Simulation summary

With LDA on r2SCAN+rVV10 geometries, we obtain for a shorted capacitor of wurtzite Al0.75Sc0.25N (0001) between W(110) electrodes (8 cation planes thick, ordered alloy with zigzag chains of the rarer cation, bcc W strained to fit the film, abrupt single-domain model) (remark: the same calculation in r2SCAN+rVV10 missed its lab check; the electrode is strained by up to 6.7%; includes any change in the interface's bonding) an electron barrier change ΔΦn upon polarization switching (away from the electrode minus toward it) of -0.81 eV.
With TASK on r2SCAN+rVV10 geometries, we obtain for a shorted metal-ferroelectric-metal structure of Pca2_1 HfO2(001) with Au(111) as top and bottom electrodes (single-domain film of 8 cation layers, sharp interfaces, fcc Au electrodes strained to the film lattice, P relative to cubic fluorite) (remark: the same calculation in r2SCAN+rVV10 missed its lab check; an electrode reconstructed; includes any change in the interface's bonding) an electron barrier change ΔΦn upon polarization switching (away from the electrode minus toward it) of -0.02 eV.